DFT results

compound; space group; case; functional; remark; average electron effective mass [mₑ]; measured
SnSi₇C₈; P3m1; +1.2% biaxial strain in the (0001) plane; GFN1-xTB (tight binding); -; 0.71; -
KBiHf2O6; P4/mmm; -; GGA-PBE; -; 0.46; -
SnGe₂SiO₈; Cmm2; -; r²SCAN; -; 0.28; -
Sb₂Se₃; Pnma; +1.5% uniaxial strain along [010]; GLLB-SC; doubtful; 0.49; unstrained Sb2Se3 (Pnma): electron mass 2.2 m_e
ZrGe₃O₈; C2/m; at 6 GPa; LDA; -; 0.36; -
B6N5Sb; R32; -; GFN1-xTB (tight binding); doubtful: it relaxed to a cell whose proportions differ from the given one's by over 8%; 1.14; -
WMo₃S₄Se₄; P3m1; +2% biaxial strain in the (0001) plane, other dimensions held; PBE+D3(BJ); -; 0.58; -
Pb3Sn2Se2Te3; I4mm; +3% uniaxial strain along [110]; GGA-PBEsol; doubtful: the gap is so narrow that the bands may be inverted; 0.32; -
MgCdZn₂O₄ (magnesium cadmium zinc oxide); P3m1; -1.5% biaxial strain in the (0001) plane; GGA-PBEsol; -; 0.14; -
Ba₃HfTi₂O₉ (barium hafnium titanium oxide); P4mm; -3% uniaxial strain along [001]; GGA-PBE; -; 0.68; -
NaMgAlSe₃ (sodium magnesium aluminum selenide); C2/c; -; r²SCAN; -; 0.21; -
Ga₅AlN₆ (gallium aluminum nitride); R3; -; r²SCAN; -; 0.21; -
TaNbN₂ (tantalum niobium nitride); C2; -3.6% uniaxial strain along [100], other dimensions held; LDA; doubtful: the gap is so narrow that the bands may be inverted; 0.46; -
Cd₂Zn₂SeSTe₂; P3m1; -; GGA-PBEsol; -; 0.09; -
Sr₂HfPbO₆ (strontium hafnium lead oxide); Fm-3m; -; LDA; -; 0.32; -
YScAlN3; Imm2; -; GGA-PBEsol; doubtful; 0.28; -
Mg₄SSe₂Te; Cm; -; LDA; -; 0.19; -
In₃AlO₆ (indium aluminum oxide); R3; -2% biaxial strain in the (10-10) plane; LDA; -; 0.23; -
Rb₂CaH₂Cl₂; P4/mmm; -; r²SCAN+D3(BJ); -; 0.90; -
GaAlN₂ (gallium aluminum nitride); P3m1; +0.8% biaxial strain in the (0001) plane; LDA; -; 0.25; -
wurtzite-derived ZnSiN₂; -; -; SCAN; -; 0.32; -
Li₂BaSrCl₆ (lithium barium strontium chloride); P4/mmm; -; PBE+D3; -; 0.54; -
Ge2N2O; Imm2; -; PBE+U; -; 0.41; -
LaCN₂Cl; P2₁/m; -; optB88-vdW; doubtful; 2.62; -
WMo₂S₆ (tungsten molybdenum sulfide); P3m1; -1% uniaxial strain along [11-20]; PBE+D3(BJ); doubtful; 0.59; -
GeBi₃SbTe₇; P3m1; +1.2% biaxial strain in the (0001) plane; GLLB-SC; -; 0.15; -
W₃MoO₁₂ (tungsten molybdenum oxide); P4mm; at 8 GPa; GGA-PBEsol; doubtful; 0.22; -
TiGeSiO₆; P2; -1.2% uniaxial strain along [001]; GGA-PBEsol; -; 2.91; -
NbVO5; Cm; -; GGA-PBE; -; 1.40; -
Cs2Ag2TiSe4; P42/mcm; -; LDA; -; 0.87; -
MgCd₂Zn₂S₅ (magnesium cadmium zinc sulfide); R3m; at 4 GPa; mBJ; -; 0.29; -
Y2SiGeO7; Cm; -3% uniaxial strain along [010]; r²SCAN; -; 0.49; -